Simulation summary

crystal	space group	case	method	remark	defect formation energy [eV]
TiMn2S6	P-3m1	neutral Ti-on-Mn antisite, 36-atom cell, from the pure elements	r2SCAN+rVV10	-	-1.85
Cu₂MnSiS₄	I4̄2m	neutral missing Mn atom, 32 atoms per supercell, pure elements as reference	r2SCAN+rVV10	-	2.65
Ti₆PtNiSi₈	Pm	neutral missing Ti atom (site 6 of 6), 32 atoms per supercell, pure elements as reference	hybrid DFT (HSE06)	doubtful: it includes the strain energy of another functional's geometry	2.11
K2HSBr	P21/m	neutral S vacancy, 40-atom cell, from the pure elements	PET-MAD-S 1.6 (machine-learned potential)	-	2.46
PdAu6Cu	P4/mmm	neutral Au vacancy (next to 8 Au and 4 Pd), 32-atom cell, from the pure elements	DFT (r2SCAN)	-	0.91
In5Ga3Te2Se6	P3m1	neutral In-on-Se antisite (site 5 of 6), 48-atom cell, from the pure elements	mBEEF	doubtful: it includes the strain energy of another functional's geometry	2.39
AuNiBi₂	P3̄m1	neutral Au-on-Ni antisite, 36 atoms per supercell, pure elements as reference	hybrid DFT (HSE06)	doubtful: it includes the strain energy of another functional's geometry	0.13
La₂Pt₃NiAl₄	P4̄m2	neutral missing Pt atom (5-fold site), 30 atoms per supercell, pure elements as reference	DFT (PBEsol)	-	3.22
NbCo4Al5	P4/mmm	neutral Nb vacancy, 40-atom cell, from the pure elements	mBEEF	doubtful: it includes the strain energy of another functional's geometry	1.93
Ta2O5	Cmcm	neutral H interstitial, 42-atom cell, O-rich	DFT (LDA)	doubtful: it includes the strain energy of another functional's geometry	-0.26
Sr₃HfV₂O₉	P3̄m1	neutral missing O atom (next to 2 V), 30 atoms per supercell, pure elements as reference	hybrid DFT (HSE06)	doubtful: it includes the strain energy of another functional's geometry	4.31
CaMgNiGe2	I-4m2	neutral O interstitial, 25-atom cell, from the pure elements	DFT (r2SCAN)	-	-2.28
TlIn4I5	Immm	neutral In interstitial, 30-atom cell, from the pure elements	DFT (PBEsol)	doubtful: the cells may differ in a second way, such as a distortion that only some of them made, so their differences needn't come from the stated change	1.07
Ti₅TaC₅	P1̄	neutral missing C atom (site 2 of 3), 33 atoms per supercell, pure elements as reference	SevenNet-0 (machine-learned potential)	-	1.85
YScInAl	P4mm	neutral Sc-on-Y antisite, 32 atoms per supercell, pure elements as reference	DFT (PBEsol)	-	0.17
Cd₂HgSeTe₂	Cm	neutral missing Te atom (next to 2 Cd and 2 Hg), 36 atoms per supercell, pure elements as reference	DFT (PBEsol)	-	1.78
CrAl7	Fm-3m	neutral Al vacancy (next to 10 Al and 2 Cr), 32-atom cell, Al-rich	revTPSS	doubtful: it includes the strain energy of another functional's geometry	1.16
NaAu₃HfTe₄	P4̄3m	neutral missing Hf atom, 36 atoms per supercell, pure elements as reference	DFT (PBEsol)	doubtful	4.04
NbPtCu₄	F4̄3m	neutral missing Pt atom, 24 atoms per supercell, pure elements as reference	DFT (PBEsol)	-	3.63
ZnSnO3	R32	neutral Sn interstitial, 40-atom cell, from the pure elements	DFT (PBEsol)	-	5.11
Al₄PSb₃	R3m	neutral missing P atom, 32 atoms per supercell, pure elements as reference	hybrid DFT (HSE06)	doubtful: it includes the strain energy of another functional's geometry	3.68
ScMnAlS₄	Imma	neutral missing Sc atom, 28 atoms per supercell, pure elements as reference	DFT (PBEsol)	-	5.48
Ga₆N₅As	Cm	neutral interstitial O, 24 atoms per supercell, pure elements as reference	hybrid DFT (HSE06)	doubtful: it includes the strain energy of another functional's geometry	-0.17
SrMg₈Ir₄	I4/mmm	neutral Mg-on-Ir antisite, 52 atoms per supercell, pure elements as reference	MACE-MPA-0 (machine-learned potential)	-	0.93